Q: What does r2SCAN meta-GGA give for the ilmenite-type zinc metasilicate (10-11) surface (R-3) (top layer O, then Si, from the bulk band edges)?
A: The E_vac − E_CBM is 3.83 eV.

Task: estimate the r2SCAN+rVV10 result for a neutral vacancy on the Se sublattice in ordered CdTe0.75Se0.25 (P-43m) (Se-rich conditions).
Answer: defect formation enthalpy ΔH_f 3.08 eV